Calculated properties

1. AgCu2 (Cmcm, #63): DFT-LDA DOS near EF (about ±0.2 eV) 0.306 states/eV per atom
2. BaIrSnO6 (P312): TM cell volume per atom 15.9 Å3/atom
3. TiSn3S6Se2 (R-3m, #166): TASK average electron effective mass 0.54 m0
4. Hf3TaBi2As2 (P3m1, #156): PET-OMAD-S (machine-learned potential) bulk modulus B 114 GPa
5. C4O2Te4 (P21/c): SCAN average electron effective mass 1.89 m0
6. W4Te3Se5 (Cm): r2SCAN+D3(BJ) direction-averaged hole mass mh (harmonic mean) 0.983 m0
7. Ag3Ge (Pm-3m, #221): PET-OMat-S (machine-learned potential) formation energy from the elements 0.09 eV/atom
8. Mn2CuPb (F-43m, #216): DFT (PBEsol) formation energy from the elements 0.41 eV/atom
9. YPt2NiGa4 (R-3m, #166): DFT (PBEsol) minimum optical phonon frequency ω_min at the Γ point (imaginary modes negative) 51.84 cm⁻¹
10. Ti2Si (I4/mcm, #140): PET-OMat-S (machine-learned potential) cell volume per atom 15.6 Å3/atom
11. TaIrGe (P-43m, #215): DFT (PBEsol) aggregate compressional wave velocity VP 4.314 km s⁻¹, polycrystalline shear wave velocity 2.051 km s⁻¹, ΘD (elastic) 259.7 K
12. AgGe2Te3 (C2/c): HSE06 hybrid DFT theoretical band gap 0.00 eV
13. Ta2WGe2 (P4/mbm, #127), (001) in-plane biaxial strain of -1.5%: DFT (PBEsol) cell volume per atom 15.7 Å3/atom
14. inverse Heusler Ti2FeGa (F-43m), +1.2% uniaxial strain along [111]: r2SCAN meta-GGA cell volume per atom 13.8 Å3/atom
15. Zr2Co2Cu (C2/c, #15): SOGGA11 DOS near EF (about ±0.2 eV) 1.009 states/eV per atom
16. B19 VPt, uniaxially strained by +3.6% along [100]: MEAM (force field) strain energy 20.01 meV per atom, axial stress under uniaxial loading (tensile positive) 11.39 GPa
17. B2 MnPd (Pm-3m), +2.4% biaxial strain in the (001) plane, other dimensions held: r2SCAN meta-GGA (remark: not the ground state; doubtful) strain energy 9.740 meV per atom
18. MoReS4, 2D form: r2SCAN meta-GGA work function Φ 4.53 eV
19. SbAl4PAs4 (R3m): MACE-MPA-0 (machine-learned potential) cell volume per atom 24.5 Å3/atom
20. Ba2PbS3 (P-3m1, #164): DFT-LDA (remark: doubtful) direction-averaged hole mass mh (harmonic mean) 0.770 m0
21. YBiO2Se (Cmcm, #63), (100) in-plane biaxial strain of +1.2%: HSE06 hybrid DFT cell volume per atom 18.2 Å3/atom
22. Hg3Cu7 (C2/m, #12), +3% [001] uniaxial strain, lateral dimensions fixed: PET-OMAD-S (machine-learned potential) strain energy 6.315 meV per atom, axial stress under uniaxial loading (tensile positive) 4.510 GPa
23. Ca2ZrO4 (I4/mmm, #139), in the Ca2MoO4 lattice: DFT (PBEsol) theoretical band gap 3.55 eV
24. Zr4N (Pm-3m): DFT (PBEsol) ν_VRH 0.275, aggregate compressional wave velocity VP 5.987 km s⁻¹, polycrystalline shear wave velocity 3.337 km s⁻¹, ΘD (elastic) 419.3 K
25. CaLaSe2 (P4/mmm, #123): r2SCAN meta-GGA cell length a 4.265 Å, c-axis lattice parameter 6.043 Å, density ρ 5.090 g/cm3, mean nearest-neighbour distance 3.016 Å, shortest Ca nearest-neighbour distance 3.016 Å, d_max from Ca to its first coordination shell 3.021 Å
26. CoAu3C6N6 (P-31m, #162): DFT-LDA theoretical minimum direct energy gap 3.103 eV
27. Fe2Pd7 (Fmmm, #69), in the ferromagnetic phase: BEEF-vdW DOS near EF (about ±0.4 eV) 0.834 states/eV per atom, spin polarization around the Fermi energy -45.89 %, maximum local spin moment 3.161 μ_B
28. Ge7Si2C (R3m, #160), at a pressure of 6 GPa: GFN1-xTB (tight binding) cell volume per atom 20.0 Å3/atom
29. orthorhombic tridymite (SiO2) (C2221, #20), uniaxially strained by +1% along [100]: MS-B86bl theoretical band gap 6.22 eV [measured: unstrained SiO2 (quartz, P3121): band gap 9.0 eV (approximate)]
30. α-V2O5, under +2.25% shear between [010] and [001]: r2SCAN meta-GGA strain energy 0.795 meV per atom, shearing stress (τ) 0.900 GPa
31. Cs2AuBi (Cmcm), +3% biaxial strain in the (001) plane: DFT (PBEsol) strain energy 5.532 meV per atom, average in-plane normal stress (+ tensile, − compressive) 0.676 GPa
32. Ni3Ag6InSb (Cm), -0.5% uniaxial strain along [010]: r2SCAN meta-GGA d_max from Ni to its first coordination shell 3.008 Å